First-principles data

Calculations on WTiO5 (space group Pmc21) with DFT-LDA yield an electron effective mass m* of 1.03 mₑ.
With DFT (PBE), we obtain for ordered GeS0.5Te0.5 (space group Cm) (-2.4% uniaxial strain along [100]) (remark: doubtful) an electron effective mass m* of 0.19 mₑ.
Calculations on Zn2Al2O5 (space group P63/mmc) (at 12 GPa) with PBEsol+D3(BJ) yield an electron effective mass m* of 0.33 mₑ.
With PW91, we obtain for ordered Sn0.5Si0.5C (space group P3m1) (-3% uniaxial strain along [0001], other dimensions held) an electron effective mass m* of 0.39 mₑ.